compound & symmetry & system & functional & remark & result \\
\hline
Ni3InN & Pm-3m & Zn substituting for In, 1 in 8 & r²SCAN+SOC & - & substitution energy E_sub -0.1 eV \\
C & Fd-3m, #227 & chlorine at a substitutional site (Cl_C), 1 in 54 & SCAN & - & maximum local spin moment 0.349 Bohr magnetons \\
bismuth selenide Bi2Se3 & R-3c, #167 & (0001) facet, 13.0 Å film & HSEsol & - & EA 3.8 eV \\
tin platinum sulfide Sn3Pt2S10 & C2/m, #12 & - & HSE06+D3(BJ) & doubtful: it includes the strain energy of another functional's geometry & enthalpy of formation -0.6 eV atom⁻¹ \\